Compound	Case	Theory	Remark	Result
restructured clean β-Ga2O3(010) after a surface uptake of 0.7 HCl nm⁻²	1.37 nm² surface cell	r2SCAN+rVV10	a rebuilt layer, which a real surface needn't reach	change in vacuum level on surface modification, aligned to the potential in the slab interior -0.21 eV
a-SiCN:H with 39 at.% H (modeled as Si36N22C28H54)	reaction Si-N + CH3OH → Si-OCH3 + H-N of one molecule with one Si-N bond, single representative site, d(Si–N) = 1.77 Å, attacked Si coordination: 1 N + 3 C, leaving N coordination: 3 Si, ∠Si–N–Si = 113° and 119° to the breaking bond	r2SCAN+rVV10	barely checked against measurements; the glass is a bond-switching model; probably about 0.2 eV too low, to judge by coupled cluster on molecules	relative TS energy ΔE_TS (w.r.t. the gas-phase reactant and guest-free glass) 1.63 eV; E_a (from the molecule's lowest state next to the bond) 2.04 eV
O interstitial defect in amorphous InGaZnO4	at a site where it rests at charge 0 as a peroxide ion, with O bonded to Ga at 1.85 Å, In at 2.28 Å, In at 2.29 Å, and O bonded to Zn at 1.96 Å, In at 2.22 Å, Fermi level at the conduction band minimum, against ½O2	DFT-HSE06	a learned potential made the glass; not checked against measurements, and a related check on crystals missed; a single hole may be bound too weakly; one site in one model	formation energy in charge state -1 0.71 eV
HCOOH adsorbed on Ir(111), with a quarter layer of O in fcc hollows (2×2)	coverage 0.98 per nm², intact	r2SCAN+rVV10	-	E_def(surface) 0.09 eV; adsorbate deformation energy 0.21 eV; interaction energy (E_int) of the distorted fragments, adsorbate and surface -1.43 eV; E_c^nl contribution to E_ads -0.29 eV; ΔZPE of adsorption 0.04 eV; highest harmonic wavenumber of the adsorbate 3088 cm⁻¹
the aqueous reaction HCl + GeH2(SiH3)2 → GeH2Cl(SiH3) + SiH4	undissociated molecules at 1 mol/L in pure water, no explicit solvent	r2SCAN-D4/SMD//B3LYP-D4	checked against only a few measurements	reaction free energy at 25 °C -50.9 kJ mol⁻¹
bare Cu(111)	ordered monolayer of the phosphonic acid C6H7O3P (R-PO(OH)2 → RPO3* + H2, R = phenyl), 5.21 molecules per nm², 2 per cell	BEEF-vdW on rev-vdW-DF2 geometries	this kind of calculation missed its lab check; such changes were mostly too negative; includes a rearrangement of the surface; without spin, though the layer may be magnetic	work-function modification Δϕ due to the coating -0.68 eV
a-HfO2 with an OH site density of 6.7 sites/nm²	HfCl4 adsorbed on a full inhibitor layer of (dimethylamino)trimethylsilane (bound by SiMe3(NMe2) + H* → SiC3H9* + C2H7N; 2.5 per nm²), less one molecule per cell,, 1.19 nm² supercell	HSE06-D3(BJ)//r2SCAN+rVV10	not checked against measurements; includes a rearrangement of the surface; one patch of a glass that a learned potential made	molecular E_ads, negative for exothermic adsorption -2.72 eV
gaseous RuH(OH)(CO)4	-	ωB97X-D3(BJ)	-	dipole moment 2.18 D
Cl⁻ + TeH⁺ ion-pair channel of gas-phase TeHCl under electron impact	-	B2GP-PLYP-D3(BJ)//ωB97X-D3(BJ)	not checked against measurements	thermochemical threshold at 0 K 7.88 eV
electron-induced cleavage of a free Ir(CO)(PF3) molecule into neutral Ir(PF3), the CO⁺ fragment ion and 2 outgoing electrons	-	PBE0-D3(BJ)//ωB97X-D3(BJ)	not checked against measurements	thermochemical threshold at 0 K 16.15 eV
O vacancy in the vicinity of the a-Al2O3/a-ZrO2 interface	2.0 Å from interface 2 in a-Al2O3, coordinated by 3 Al and 1 Zr	DFT-r2SCAN	one site in one model; includes a wider rearrangement of the stack; not converged with the cell's size; a lower structure may be missing; the same calculation in HSE06 missed its lab check	+2/0 CTL referenced to the VBM of amorphous ZrO2 3.28 eV
Br⁻ + TaO⁺ ion-pair channel of gas-phase TaOBr under electron impact	-	B2GP-PLYP-D3(BJ)//ωB97X-D3(BJ)	not checked against measurements; a ground state's spin is unsure	thermochemical threshold at 0 K 8.37 eV
gas-phase insertion reaction of SiH2 with AlH(CH3)2 giving AlH(SiH2CH3)(CH3)	-	ωB97X-D3(BJ)	-	Al–C interatomic distance for the bond that reacts in the first reactant 1.95 Å; Mayer bond order in reactant 1 of the Al–C bond involved in the reaction 1.06; Hirshfeld charge of Al in the first reactant 0.55 e
near-interface Si dangling bond backed by three Si, Al2O3 on Si(001)	0.5 Å into the Si from interface 2, the lower (001) face of Si against Al2O3, total charge 0, reaction: Si• + HF → Si-F + H	DFT-HSE06	one path at one site in one model; the released atom ends up bonded, not free; an end point may not be fully relaxed; more than one step, with one saddle converged; the path dips below its end; the products have a lower arrangement; not checked against measurements	activation energy of the reverse reaction 0.68 eV
gaseous GeH3(SiMe3)	name: (trimethylsilyl)germane	B2GP-PLYP-D3(BJ)//ωB97X-D3(BJ)	-	IE_v 9.42 eV
β-N4Si3	Pt-for-Si substitution (Pt(Si)), μ_tot(q = 0) = 0 μB, μ_tot(q = -1) = 1 μB	DD-r2SCAN	a lower electronic state was found; such values missed their lab check	spectral width of the emission at T = 0 K (e⁻ capture, initial q = 0) 0.44 eV; FWHM at 0 K of the luminescence from hole capture by a centre of charge -1 0.45 eV